First-principles data

A surface Zr atom (bonded to 6 O and H; 0.8 Å below the adsorbate-free surface's top heavy atom; one of 2 alike) beside reacted trisilylamine (split into SiH3 (on O) and H6NSi2 (on Zr)) on bare monoclinic ZrO2(-111) (coverage 0.75 per nm²) was studied in r²SCAN ΔSCF on r²SCAN+rVV10 geometries (remark: its lab check passed, but had no case like this; other products may be lower; less sure for a transition metal in a compound), where its core-level Zr 3d5/2 binding-energy shift (relative to the substrate's own line) equals -0.14 eV, its initial-state part of the Zr 3d5/2 shift (relative to the substrate's own line) equals -0.22 eV and its final-state (screening) part of the Zr 3d5/2 shift (relative to the substrate's own line) equals 0.08 eV. A Zr atom (bonded to 4 N, and to 2 Ir of the surface) of intact adsorbed Zr(NMe2)4 on clean Ir(111) (θ = 0.98 nm⁻²) was studied in RPBE ΔSCF on r²SCAN+rVV10 geometries (remark: not checked against measurements; less sure for a transition metal in a compound), where its core-level Zr 3d5/2 binding-energy shift (relative to Zr bonded to 4 N in gaseous Zr(NMe2)4, after adding the adsorbate-free surface's work function) equals 0.27 eV. Within r²SCAN ΔSCF on r²SCAN+rVV10 geometries, a Zr atom (bonded to 4 N, and to O of the surface) of intact adsorbed Zr(NMe2)4 on hydroxylated α-Al2O3(0001), with 15.3 bridging OH per nm² (coverage 0.73 per nm²) (remark: not checked against measurements; less sure for a transition metal in a compound) is found to have a core-level Zr 3d5/2 binding-energy shift (relative to Zr bonded to 4 N in gaseous Zr(NMe2)4) of -0.42 eV, an initial-state part of the Zr 3d5/2 shift (relative to Zr bonded to 4 N in gaseous Zr(NMe2)4) of 0.38 eV and a final-state (screening) part of the Zr 3d5/2 shift (relative to Zr bonded to 4 N in gaseous Zr(NMe2)4) of -0.80 eV. A Zr atom (in C7H12NOZr; bonded to O, N and 5 C, and to O of the surface) of the adsorbed product of the step O-Zr(C5H5)(NMe2)2* + H2O → O-Zr(C5H5)(NMe2)(OH)* + HNMe2 (earlier: ZrCp(NMe2)3 binds at O-H and loses NMe2 as HNMe2) on α-cristobalite SiO2(101) with 4.9 Q³ silanols/nm² (θ = 0.61 nm⁻²) was studied in r²SCAN ΔSCF on r²SCAN+rVV10 geometries (remark: not checked against measurements; the product may have lower forms; less sure for a transition metal in a compound), where its core-level Zr 3d5/2 binding-energy shift (relative to Zr bonded to 3 N and 5 C in gaseous ZrCp(NMe2)3) equals 1.40 eV, its initial-state part of the Zr 3d5/2 shift (relative to Zr bonded to 3 N and 5 C in gaseous ZrCp(NMe2)3) equals 1.63 eV and its final-state (screening) part of the Zr 3d5/2 shift (relative to Zr bonded to 3 N and 5 C in gaseous ZrCp(NMe2)3) equals -0.23 eV.